Computed values

NbVGe2Sb2 (P4mm), Zr substituting for Nb, 1 in 4 by LDA → density of states within about 0.4 eV of the Fermi level 0.414 states/eV per atom
Hf3CSb (Cmcm) by PBEsol → density of states within about 0.4 eV of the Fermi level 0.411 states/eV per atom
FePt2Ni (P4/mmm) by HSEsol → density of states within about 0.4 eV of the Fermi level 0.317 states/eV per atom, spin polarisation near the Fermi level -43.70 %, largest spin moment on one atom 3.728 μB
titanium zinc nitride Ti3ZnN (P63/mmc), N(Zn)^×, 30-atom simulation cell by r2SCAN+D3(BJ)-ATM → density of states within about 0.4 eV of the Fermi level 0.513 states/eV per atom
Y2CoNiB2N2 (P-4m2), Co(N)^×, 32-atom simulation cell by r2SCAN+rVV10 → density of states within about 0.4 eV of the Fermi level 0.331 states/eV per atom
Pt2PdAl (Fmmm), Sn substituting for Al, 1 in 8 by r2SCAN → density of states within about 0.4 eV of the Fermi level 0.516 states/eV per atom
intermetallic Ru2PtNiAl4 (P4mm), Pd(Ru) (14-fold site), substitution level 1/8 by r2SCAN+rVV10 (remark: doubtful) → density of states within about 0.4 eV of the Fermi level 0.342 states/eV per atom
intermetallic MgHfCu4 (F-43m) by HSE12s → density of states within about 0.4 eV of the Fermi level 0.303 states/eV per atom
intermetallic Mo3Al8 (C2/m), Ag(Al) (site 4 of 4), substitution level 1/24 by TM → density of states within about 0.4 eV of the Fermi level 0.326 states/eV per atom
hafnium titanium nitride Hf2TiN2 (C2/m) by optPBE-vdW → density of states within about 0.4 eV of the Fermi level 0.464 states/eV per atom
intermetallic BaMg3Ga2 (P-1), V(Ba)^×, 36-atom simulation cell by AM05 → density of states within about 0.4 eV of the Fermi level 0.501 states/eV per atom
strontium iridium silicide SrIrSi (P213) by HISS → density of states within about 0.4 eV of the Fermi level 0.482 states/eV per atom
TiW2MoAl12 (Pmm2), neutral Mo-on-W antisite (site 2 of 2), 32-atom cell by HSE06 → density of states within about 0.4 eV of the Fermi level 0.263 states/eV per atom
B2 VRu (Pm-3m), Cu(V), substitution level 1/16 by PBEsol → density of states within about 0.4 eV of the Fermi level 1.281 states/eV per atom
iridium platinum germanide IrPtGe2 (P21/m), V(Pt)^×, 32-atom simulation cell by HSE06 → density of states within about 0.4 eV of the Fermi level 0.158 states/eV per atom
intermetallic MgSc14Hf (P4/mmm), V(Sc)^× (site 5 of 5), 32-atom simulation cell by HSEsol → density of states within about 0.4 eV of the Fermi level 1.205 states/eV per atom
intermetallic Pt2Sn3 (P63/mmc) by LDA → density of states within about 0.4 eV of the Fermi level 0.323 states/eV per atom
Ta4AlC3 MAX phase, Mg(Ta) (6-fold site), dopant: Mg, 4.17% by HSE06 → density of states within about 0.4 eV of the Fermi level 0.203 states/eV per atom
intermetallic Ti5Pt3 (P-4m2), Co(Pt) (12-fold site), substitution level 1/12 by r2SCAN → density of states within about 0.4 eV of the Fermi level 0.777 states/eV per atom
TaVN (P3m1), neutral N interstitial, 27-atom cell by HSEsol → density of states within about 0.4 eV of the Fermi level 0.417 states/eV per atom
titanium vanadium antimonide Ti10VSb5 (C2), Va(Sb)^× (next to 10 Ti), 32-atom simulation cell by r2SCAN+SOC → density of states within about 0.4 eV of the Fermi level 0.956 states/eV per atom
Ti2MoC2Si (P3m1) by r2SCAN → density of states within about 0.4 eV of the Fermi level 0.392 states/eV per atom
ordered TiIn0.5Ga0.5 (P4/mmm), O(i)^×, 32-atom simulation cell by PBEsol → density of states within about 0.4 eV of the Fermi level 0.732 states/eV per atom
A15 V3Pd by MS-PBEl → density of states within about 0.4 eV of the Fermi level 1.264 states/eV per atom